Formula & Case & Functional & Remark & Result \\
\hline
amorphous InGaZnO₄ with a surface OH density of 6.9 nm⁻² & surface Zn atom (bonded to 4 O, and to Cl of the adsorbate; 3.4 Å below the adsorbate-free surface's top heavy atom) beside intact adsorbed SiCl4, θ = 0.86 nm⁻² & r²SCAN ΔSCF on r²SCAN+rVV10 geometries & its lab check passed, but had no case like this; one small patch, and a learned potential made the glass; the surface is metastable, as it has a lower form; its calibration, in a metal, may not carry over; at best metastable, as a reacted form is lower & EB(Zn 2p3/2) (adsorbate-free surface E_vac = 0, calibrated to one experimental line) 1026.10 eV \\
hydroxylated wurtzite ZnO(0001), with 5.6 bridging OH per nm² & surface Zn atom (bonded to 4 O; 1.3 Å below the adsorbate-free surface's top heavy atom; one of 2 alike) beside intact adsorbed EtOH, coverage 0.92 per nm² & HSE06 ΔSCF on r²SCAN+rVV10 geometries & the slab has an unscreened polarization field; the slab's own field lowers the top's lines by roughly 0.2 eV against the substrate's; its calibration, in a metal, may not carry over; at best metastable, as a reacted form is lower; a bond of the surface opens & EB(Zn 2p3/2) (adsorbate-free surface E_vac = 0, calibrated to one experimental line) 1024.61 eV \\
(2×2)-O/Ru(0001) (0.25 ML, hcp hollow) & Zn atom (in C2H5Zn; bonded to C, and to 3 Ru of the surface) of the adsorbed product of the step ZnEt2 → ZnEt* + Et*, θ = 0.99 nm⁻² & r²SCAN ΔSCF on r²SCAN+rVV10 geometries & its lab check passed, but had no case like this; its calibration, in a metal, may not carry over; the product may have lower forms & Zn 2p3/2 binding energy (referenced to the Fermi level, calibrated to one measured line) 1021.08 eV \\
clean (0001) face of Al₂O₃ in the alpha phase & Zn atom (in C2H5Zn; bonded to C, and to 3 O of the surface) of reacted ZnEt2 (split into C2H5Zn (on O) and C2H5 (on Al)), θ = 0.73 nm⁻² & PBEsol ΔSCF on r²SCAN+rVV10 geometries & its lab check passed, but had no case like this; its calibration, in a metal, may not carry over; other products may be lower & EB(Zn 2p3/2) (adsorbate-free surface E_vac = 0, calibrated to one experimental line) 1026.60 eV \\
0.25 ML O(fcc)/Ir(111)-(2×2) & Zn atom (in C2H5Zn; bonded to C, and to 3 Ir of the surface) of reacted ZnEt2 (split into C2H5Zn (on Ir) and C2H5 (on Ir)), θ = 0.98 nm⁻² & PBEsol ΔSCF on r²SCAN+rVV10 geometries & its lab check passed, but had no case like this; its calibration, in a metal, may not carry over; other products may be lower & Zn 2p3/2 binding energy (referenced to the Fermi level, calibrated to one measured line) 1020.90 eV \\
a-HfO₂/a-In₃GaZn₂O₈ stack & mean line of the regular Zn atoms inside the amorphous In3GaZn2O8 in a stack & r²SCAN ΔSCF on HSE06 geometries & one small model of the interface & Zn 2p3/2 core level to amorphous In₃GaZn₂O₈ VBM energy separation (calibrated to one measured peak) 1019.82 eV \\
clean GaAs(110) surface & Zn atom (in C2H5Zn; bonded to C, and to As of the surface) of reacted ZnEt2 (split into C2H5Zn (on As) and C2H5 (on Ga)), θ = 0.74 nm⁻² & r²SCAN ΔSCF on r²SCAN+rVV10 geometries & its lab check passed, but had no case like this; its calibration, in a metal, may not carry over; other products may be lower & EB(Zn 2p3/2) (adsorbate-free surface E_vac = 0, calibrated to one experimental line) 1027.39 eV \\
bare NiSi(010), in the setting Pnma, whose b is the shortest axis & Zn atom (in CH3Zn; bonded to C, and to 2 Si and 2 Ni of the surface) of reacted ZnMe2 (split into CH3Zn (on Ni and Si) and CH3 (on Si)), coverage 0.89 per nm² & r²SCAN ΔSCF on r²SCAN+rVV10 geometries & its lab check passed, but had no case like this; the thin slab distorts; the surface is metastable, as it has a lower form; its calibration, in a metal, may not carry over; other products may be lower & Zn 2p3/2 binding energy (referenced to the Fermi level, calibrated to one measured line) 1021.25 eV \\
α-cristobalite SiO₂ (101) with silanol number αOH = 4.9 nm⁻² (single silanols) & Zn atom (bonded to 2 Cl, and to 2 O of the surface) of intact adsorbed ZnCl2, θ = 0.61 nm⁻² & HSE06 ΔSCF on r²SCAN+rVV10 geometries & its lab check passed, but had no case like this; its calibration, in a metal, may not carry over & EB(Zn 2p3/2) (adsorbate-free surface E_vac = 0, calibrated to one experimental line) 1028.41 eV \\